Bi2O3 (#129) by HSE06 -> computed minimum vertical gap between the valence and conduction bands 1.56 eV; vs experimental value: Bi2O3 (β, tetragonal, P-421c): band gap 2.58 eV